Calculated properties

Within r2SCAN, SbB<sub>2</sub>As<sub>3</sub> [Cmc2<sub>1</sub>, orthorhombic] (16 GPa) is found to have a volume per atom of 16 Å^3/atom.
Within r2SCAN, CoMnSi<sub>2</sub>O<sub>6</sub> [C2/c, monoclinic] is found to have a magnetization M of 0.0 μ_B/atom.
Within PET-OMat-S (machine-learned potential), FeIr2Ni [P-6m2] is found to have an E<sub>f</sub> of 0.0 eV/atom.
HgSnNAs [P3m1] was studied in LDA, where its volume per atom equals 21 Å^3/atom.
ordered Ta<sub>0.5</sub>Nb<sub>0.5</sub>SbO<sub>5</sub> [Pm, monoclinic] (+2.4% biaxial strain in (001), no Poisson relaxation) was studied in PET-MAD-S 1.6 (machine-learned potential), where its total energy per atom referenced to zero strain equals 23.11 meV/atom and its mean biaxial stress (tension positive) equals 10.75 GPa.
GaIn<sub>2</sub>PSb<sub>2</sub> [Imm2, orthorhombic] (+5.4% shear deformation between [100] and [001]) was studied in PBE, where its minimum optical phonon frequency ω<sub>min</sub> at the Γ point (imaginary modes negative) equals 39.42 1/cm.
Cd<sub>3</sub>Pd [Pm-3m, cubic] (-3% [001] uniaxial strain) was studied in vdW-DF2, where its minimum optical phonon frequency ω<sub>min</sub> at the Γ point (imaginary modes negative) equals 57.52 1/cm.
Within optB88-vdW, CoMoSi [F-43m, cubic] is found to have a minimum optical phonon frequency ω<sub>min</sub> at the Γ point (imaginary modes negative) of 271.4 1/cm.
Within PET-MAD-S 1.6 (machine-learned potential), Cd2HgS3 [P3m1] is found to have a G<sub>Hill</sub> of 13.40 GPa, a VRH Young's modulus of 37.35 GPa, a C<sub>11</sub> of 82.55 GPa, a C<sub>12</sub> of 49.97 GPa, a C<sub>13</sub> of 43.84 GPa and a C<sub>33</sub> of 85.91 GPa.
Hf<sub>5</sub>CN<sub>4</sub> [I4/m, tetragonal] was studied in LDA, where its E<sub>f</sub> equals -2.2 eV/atom.
half-Heusler YNiBi [F-43m] was studied in PBE, where its ν<sub>H</sub> equals 0.249, its aggregate compressional wave velocity V<sub>P</sub> equals 4.103 km s⁻¹, its isotropic aggregate V<sub>S</sub> equals 2.373 km s⁻¹ and its Debye temperature from elastic wave velocities equals 275.6 K.
SrB6 [Pm-3m] was studied in LDA, where its volume per atom equals 10 Å^3/atom.